Simulation summary

Formula, Space group, System, Functional, Formation energy E_f [eV]
ordered In₀.₅Al₀.₅N, "P3m1, no. 156", "neutral Li interstitial defect, 36-atom host supercell, chemical potentials taken from the elemental phases", SevenNet-l3i5+D3(BJ) (machine-learned potential), -0.1